DFT results

GaAs (F-43m), recoiling As atom, bonded to 4 Ga, 144-atom cell at 0 K, kicked about 3° off [111], 68° from pointing at a bonded neighbour, on a line that passes 2.1 Å from the Ga atom 4.2 Å ahead, one trajectory after a recoil of 11.9 eV by r2SCAN molecular dynamics → kinetic energy of the primary knock-on atom at 680.11 fs 0.00 eV